First-principles data

formula  symmetry  method  theoretical absorption edge offset above Eg [eV]  photon energy hν at the 10 per micron onset of direct absorption [eV]  α_dir(589 nm) [per μm]  ideal solar cell efficiency η (thickness L = 0.5 μm, direct absorption) [%]
As2 Ca1 Cs2 Mg1  #115  r2SCAN+rVV10 shifted to the HSE06 gap  0.26  2.82  0.58  16.4